Calculated properties

Compound & Space group & System & Theory & Remark & Result \\
\hline
La$_{3}$TiAl$_{2}$O$_{9}$ & No. 65 & neutral vacant La site (site 2 of 2), 30 atoms/cell & r2SCAN meta-GGA & - & mean outward shift of the defect site's first shell of neighbours 0.103 Å; largest shift of a host atom 0.188 Å \\
MnPt4Ni5 & P4/m & (101) surface, 9.2 Å film & DFT (PBEsol) & - & surface energy 2.6 J/m2 \\
CoCu$_{6}$ & No. 166 & - & PET-OMat-S (machine-learned potential) & - & formation energy 0.0 eV/atom \\
BeZnTe2 & Pmn21 & Se substituting for Te (next to 1 Be and 3 Zn), 1 in 16 & DD-r²SCANH & - & computed widest gap near the Fermi level 3.026 eV; computed gap between filled and empty levels 3.026 eV \\
Ba$_{2}$Cu$_{3}$O$_{5}$ & No. 65 & (100) slab, slab thickness = 7.9 Å & HSE06 hybrid DFT & doubtful: it includes the strain energy of another functional's geometry & surface energy 0.5 J/m2 \\
La3PAs2 & Immm & - & r2SCAN meta-GGA & - & volume 29 Å³/atom \\
RuAl$_{6}$Si$_{2}$ & No. 189 & (10-10) slab, slab thickness = 11.7 Å & WC & doubtful: it includes the strain energy of another functional's geometry & surface energy 1.1 J/m2 \\
Cr$_{2}$SbTe$_{6}$ & No. 162 & (11-20) slab, slab thickness = 10.5 Å & r2SCAN meta-GGA & not the ground state & work function 5.3 eV \\